Simulation summary

1. one Br atom on free-standing monolayer h-BN with a single N vacancy, the relaxed defect's two sides differ, and one is called the upper, at the transition state for passing through: rev-vdW-DF2 on r2SCAN+rVV10 geometries net spin magnetisation 0.00 Bohr magnetons, size of the largest atomic moment that opposes the main one (in its PAW sphere) 0.33 μB, size of the largest atomic moment (in its PAW sphere) 0.33 μB
2. (N_O + F) near the a-SiO2/a-InGaZnO4 interface (model 2), 3.5 Å deep in a-InGaZnO4, measured from interface 1: hybrid DFT (HSE06) (remark: one site in one model) net magnetic moment (spin only) in charge state +4 0.00 Bohr magnetons
3. S-substitutional N in freestanding ML 1T-HfS2: hybrid DFT (HSE06) (remark: such sites, shapes and spins missed their lab check) total spin moment, charge state +1 0.0 Bohr magnetons, minimum N–S distance for defect charge +1 1.83 angstrom, net atomic charge of N from Bader analysis, charge state +1 -1.43 e, total spin moment, charge state -1 0.0 Bohr magnetons, minimum N–Hf distance for defect charge -1 2.04 angstrom, net atomic charge of N from Bader analysis, charge state -1 -1.66 e
4. SiO2/4H-SiC(11-20) interface with one nearby C atom replaced by Si, 4H-SiC side of interface 2, depth 3.7 Å, site with 4 Si neighbors: hybrid DFT (HSE06) (remark: one site in one model; its depth differs with its charge) net magnetic moment (spin only) in charge state +2 0.00 Bohr magnetons, shortest bond distance from the Si atom, to a neighbouring C, charge state +2 1.881 angstrom, atomic charge of Si in the intrinsic atomic orbital basis, charge state +2 0.72 e
5. Ga dangling bond (backed by three N) with Si in place of the Ga near the interface of SiO2 on the polar faces of GaN, 0.6 Å deep in GaN, interface 1, Ga-face (0001) GaN/SiO2: hybrid DFT (HSE06) (remark: one site in one model) net magnetic moment (spin only) in charge state +1 1 Bohr magnetons, shortest bond distance from the Si atom, to a neighbouring N, charge state +1 1.773 angstrom, atomic charge of Si in the intrinsic atomic orbital basis, charge state +1 1.11 e, largest atomic Hirshfeld spin population, on Si, charge state +1 0.57 Bohr magnetons
6. O-vacancy complex with 2 N in place of 2 neighboring O, near the interface between amorphous Al2O3 and the amorphous InGa3Zn2O8 beneath it, 0.3 Å deep in a-InGa3Zn2O8, measured from interface 1: hybrid DFT (HSE06) (remark: one site in one model; the defect moves or rebonds away from this site) net magnetic moment (spin only) in charge state +4 0.00 Bohr magnetons
7. O-vacancy complex with 2 N in place of 2 neighboring O, near the interface between amorphous HfO2 and the amorphous In3GaZn2O8 beneath it, 0.5 Å deep in a-In3GaZn2O8, measured from interface 1: hybrid DFT (HSE06) (remark: one site in one model; the defect moves or rebonds away from this site) net magnetic moment (spin only) in charge state +3 1 Bohr magnetons, largest atomic Hirshfeld spin population, on N, charge state +3 0.48 Bohr magnetons
8. an O vacancy with added 2 H near the interface of amorphous HfO2 on amorphous InGaZnO4, 5.7 Å into the amorphous HfO2 from interface 1: hybrid DFT (HSE06) (remark: one site in one model) net magnetic moment (spin only) in charge state +2 0.00 Bohr magnetons
9. an O vacancy with added H near the interface of amorphous Al2O3 on amorphous InGaZnO4, 0.4 Å into the amorphous Al2O3 from interface 2: hybrid DFT (HSE06) (remark: one site in one model; the passivant doesn't stay bonded at the defect) net magnetic moment (spin only) in charge state +2 1 Bohr magnetons, shortest bond distance from the H atom, to a neighbouring O, charge state +2 0.985 angstrom, atomic charge of H in the intrinsic atomic orbital basis, charge state +2 0.38 e, largest atomic Hirshfeld spin population, on In, charge state +2 0.37 Bohr magnetons
10. Sn-substitutional In in freestanding ML 1T-SnSe2: hybrid DFT (HSE06) (remark: such sites, shapes and spins missed their lab check) total spin moment, charge state +2 1 Bohr magnetons, minimum In–Se distance for defect charge +2 2.55 angstrom, net atomic charge of In from Bader analysis, charge state +2 1.13 e, total spin moment, charge state +1 0.0 Bohr magnetons, minimum In–Se distance for defect charge +1 2.68 angstrom, net atomic charge of In from Bader analysis, charge state +1 1.24 e
11. W-substitutional Ir in freestanding ML 2H-WS2: hybrid DFT (HSE06) (remark: such sites, shapes and spins missed their lab check) total spin moment, charge state 0 1 Bohr magnetons, minimum Ir–S distance for defect charge 0 2.28 angstrom, net atomic charge of Ir from Bader analysis, charge state 0 0.27 e, total spin moment, charge state -1 0.0 Bohr magnetons, minimum Ir–S distance for defect charge -1 2.29 angstrom, net atomic charge of Ir from Bader analysis, charge state -1 0.27 e
12. O vacancy with added 2 H near the interface of orthorhombic Hf0.5Zr0.5O2(100) on amorphous SiO2, depth into orthorhombic Hf0.5Zr0.5O2 from interface 1: 0.3 Å: hybrid DFT (HSE06) (remark: one site in one model) net magnetic moment (spin only) in charge state +1 1 Bohr magnetons, largest atomic Hirshfeld spin population, on Zr, charge state +1 0.70 Bohr magnetons
13. V_S in free-standing monolayer 1T-PtS2: hybrid DFT (HSE06) (remark: such sites, shapes and spins missed their lab check) total spin moment, charge state +1 1 Bohr magnetons, total spin moment, charge state 0 0.0 Bohr magnetons, total spin moment, charge state -1 1 Bohr magnetons
14. single carbon atom on an unsupported h-BN monolayer missing one boron atom, at the top of the permeation barrier: RPBE-D3(0) on r2SCAN+rVV10 geometries net spin magnetisation 1 Bohr magnetons
15. Sn-substitutional Cu in freestanding ML 1T-SnS2: hybrid DFT (HSE06) (remark: the spin is unsure; such sites, shapes and spins missed their lab check) total spin moment, charge state +1 2 Bohr magnetons, total spin moment, charge state -1 2 Bohr magnetons
16. NO + holey h-BN system (one molecule on a free-standing single layer, six atoms of one ring removed, 6 rim atoms bearing one H apiece), at the bottom of the physisorption potential well: rev-vdW-DF2 on r2SCAN+rVV10 geometries (remark: the molecule can also react with the sheet) net spin magnetisation 1 Bohr magnetons